Calculated properties

## PtGe in P-3m1
GGA-PBEsol results
DOS within ~0.2 eV of EF: 0.332 states/eV per atom

## AgInO in Cmme
GGA-PBEsol results
DOS within ~0.2 eV of EF: 0.104 states/eV per atom

## NiCoRuSi6 in P3m1
LDA results
DOS within ~0.2 eV of EF: 0.337 states/eV per atom

## Sn2AuCo in P-3m1, same cell size and shape as CoCuSn2
r²SCAN results
DOS within ~0.2 eV of EF: 0.447 states/eV per atom
Fermi velocity averaged over the Fermi surface: 7.444 10⁵ m/s

## Ti2ZrHfSi4 in Pm
GGA-PBEsol results
remark: doubtful: the k-mesh, or the interpolation on it, may be too coarse
DOS within ~0.2 eV of EF: 0.292 states/eV per atom

## NiCoTiSi3 in R3m, biaxially strained by +2% in the (0001) plane, cell otherwise fixed
revPBE results
DOS within ~0.2 eV of EF: 0.457 states/eV per atom

## Ir2BaB2 in I4/mmm
GGA-PBE results
DOS within ~0.2 eV of EF: 0.253 states/eV per atom

## NiAs-type beryllium telluride in P6_3/mmc
GGA-PBEsol results
DOS within ~0.2 eV of EF: 0.152 states/eV per atom
Fermi velocity averaged over the Fermi surface: 5.895 10⁵ m/s
Hill-averaged shear modulus GH: 22.80 GPa
Young's modulus (Voigt–Reuss–Hill average): 62.07 GPa
energy difference ΔE with respect to the wurtzite phase: 417.4 meV/atom

## Ti4Co5Ni in P4/mmm
RPBE results
remark: doubtful
DOS within ~0.2 eV of EF: 1.059 states/eV per atom
maximum local spin moment: 1.049 Bohr magnetons

## SnCdCu2O4 in P-3m1, +0.75% equibiaxial strain in (0001)
GGA-PBEsol results
remark: doubtful: the average over energy may be far from the value at the Fermi level itself, and can even change the other way
DOS within ~0.2 eV of EF: 0.435 states/eV per atom

## Au3Ge in Fm-3m
LDA results
remark: doubtful: the result may owe much to the strain of another method's geometry
DOS within ~0.2 eV of EF: 0.207 states/eV per atom
Fermi velocity averaged over the Fermi surface: 10.95 10⁵ m/s

## SnSi4Ge5 in R3m, -3% equibiaxial strain in (0001)
GFN1-xTB (tight binding) results
DOS within ~0.2 eV of EF: 0.112 states/eV per atom

## CrWV2N2 in P4mm
GGA-PBEsol results
DOS within ~0.2 eV of EF: 0.482 states/eV per atom

## CsCl-type ZrCu
LDA results
DOS within ~0.2 eV of EF: 1.325 states/eV per atom
Fermi velocity averaged over the Fermi surface: 3.140 10⁵ m/s

## Ta2AsP in Imm2, +1.5% shear strain between [010] and [100]
GGA-PBE results
DOS within ~0.2 eV of EF: 0.139 states/eV per atom
elastic strain energy: 2.191 meV/atom
τ_shear: 2.797 GPa

## ZrSi in Cmmm
GGA-PBE results
DOS within ~0.2 eV of EF: 0.475 states/eV per atom
Fermi velocity averaged over the Fermi surface: 4.307 10⁵ m/s

## Ni3PdGe2Si2 in Pm
GGA-PBE results
DOS within ~0.2 eV of EF: 0.313 states/eV per atom

## body-centered cubic tungsten
GGA-PBE results
DOS within ~0.2 eV of EF: 0.449 states/eV per atom
Fermi velocity averaged over the Fermi surface: 7.994 10⁵ m/s
Hill-averaged shear modulus GH: 148.3 GPa
Young's modulus (Voigt–Reuss–Hill average): 383.2 GPa
elastic constant C11: 513.0 GPa
elastic constant C12: 202.7 GPa
experiment: shear modulus 157 GPa (polycrystal, 298 K), Young's modulus 407 GPa (wire), C11 523 GPa (cubic, single crystal, 298 K, adiabatic), C12 198 GPa (bcc, single crystal, 298 K)

## TaSTe, two-dimensional (2D) nanosheet
GGA-PBE results
DOS within ~0.2 eV of EF: 0.770 states/eV per atom

## ZnPbSTe in P4/mmm
SCAN results
DOS within ~0.2 eV of EF: 0.313 states/eV per atom
Fermi velocity averaged over the Fermi surface: 5.600 10⁵ m/s

## TaBaO3 in Pm-3m, biaxially strained by +2% in the (111) plane, cell otherwise fixed
GGA-PBEsol results
DOS within ~0.2 eV of EF: 0.242 states/eV per atom
elastic strain energy: 13.40 meV/atom
avg. in-plane stress (+ = tension): 8.088 GPa

## Ga2Nb3Ta3 in Pmm2, -3% strain applied along the [100] axis
GGA-PBEsol results
DOS within ~0.2 eV of EF: 1.198 states/eV per atom
elastic strain energy: 13.39 meV/atom
stress along the uniaxial loading direction (positive for tension): -9.139 GPa

## CoNiSi4 in P4/mmm, -0.8% uniaxial strain along [100]
GGA-PBEsol results
DOS within ~0.2 eV of EF: 0.177 states/eV per atom
elastic strain energy: 0.668 meV/atom
stress along the uniaxial loading direction (positive for tension): -2.022 GPa

## ScLi in P4/nmm, P4/nmm-type order, 17% pairs of dissimilar atoms
GGA-PBE results
DOS within ~0.2 eV of EF: 1.243 states/eV per atom

## SnGe in I-4m2
GGA-PBE results
DOS within ~0.2 eV of EF: 0.428 states/eV per atom
Fermi velocity averaged over the Fermi surface: 12.52 10⁵ m/s

## MoCrN2 in R-3m
GGA-PBE results
remark: not the ground state
DOS within ~0.2 eV of EF: 0.521 states/eV per atom
Fermi velocity averaged over the Fermi surface: 4.129 10⁵ m/s
spin polarisation near the Fermi level: 36.51 %
maximum local spin moment: 2.768 Bohr magnetons

## Pd2SrAs2 in I4/mmm, biaxially strained by +3% in the (001) plane, cell otherwise fixed
GGA-PBEsol results
remark: doubtful: the k-mesh, or the interpolation on it, may be too coarse
DOS within ~0.2 eV of EF: 0.408 states/eV per atom

## Al5Cu3 in Pm, -1% strain applied along the [100] axis
GGA-PBE results
DOS within ~0.2 eV of EF: 0.299 states/eV per atom
stress along the uniaxial loading direction (positive for tension): -1.526 GPa

## TaWC2 in R-3m, +1.6% uniaxial strain along [1-100]
GGA-PBEsol results
DOS within ~0.2 eV of EF: 0.377 states/eV per atom
Fermi velocity averaged over the Fermi surface: 7.284 10⁵ m/s
elastic strain energy: 4.019 meV/atom
stress along the uniaxial loading direction (positive for tension): 7.342 GPa

## NbZr2HfN4 in R3m, -0.75% strain applied along the [0001] axis
GGA-PBEsol results
DOS within ~0.2 eV of EF: 0.362 states/eV per atom
elastic strain energy: 0.641 meV/atom
stress along the uniaxial loading direction (positive for tension): -2.390 GPa

## ReMoSe4 in P-6m2
WC results
DOS within ~0.2 eV of EF: 0.550 states/eV per atom

## cubic perovskite MoCaO3, P = 2 GPa
rev-vdW-DF2 results
remark: doubtful
DOS within ~0.2 eV of EF: 0.353 states/eV per atom